First-principles data

| Formula | Space group | System | Method | Superconducting critical temperature T$_c$ at a hole concentration of 0.1 per atom [K] | Superconducting transition temperature from anisotropic theory with 0.1 holes per atom [K] | Electron-phonon coupling strength at a hole concentration of 0.1 per atom | ω$_{log}$ at 0.1 holes/atom [meV] |
|---|---|---|---|---|---|---|---|
| SnHgS$_3$ | P2$_1$/m, no. 11 | carriers: holes, per-atom: 0.1 | GGA-PBEsol | 0.4 | 0.5 | 0.47 | 4.8 |
| CdAs$_2$ | I4$_1$22, no. 98 | carriers: holes, per-atom: 0.1 | GGA-PBEsol | 8.0 | 8.2 | 1.21 | 7.4 |
| BeCu$_2$SiTe$_4$ | I$\bar{4}$, no. 82 | carriers: holes, per-atom: 0.1 | GGA-PBEsol | 0.0 | 0.0 | 0.29 | 11.9 |
| ordered CuAlSe$_{0.5}$S$_{1.5}$ | C2, no. 5 | carriers: holes, per-atom: 0.1 | GGA-PBEsol | 0.0 | 0.0 | 0.29 | 16.1 |
| chalcopyrite MgSiP$_2$ | - | carriers: holes, per-atom: 0.1 | GGA-PBEsol | 5.0 | 5.8 | 0.68 | 15.4 |